First-principles data

Q: What does r2SCAN give for an O atom (bonded to 2 In, 1 Ga and 1 Zn; 3.15 Å from the defect) at an O vacancy holding two H (charge 0; as two H on metals; the missing O was bonded to 1 Ga and 3 Zn; nearest metals Zn at 1.7 Å, Zn at 1.9 Å, Zn at 2.5 Å, Ga at 3.1 Å and In at 3.4 Å) in amorphous InGaZnO4 (remark: not checked against measurements; a learned potential made the glass; with the core hole its sign may differ)?
A: The initial-state O 1s binding-energy shift (relative to its element's mean in the defect-free film) is -0.43 eV and the initial-state O 1s binding-energy shift (relative to the same atom without the defect) is -0.10 eV.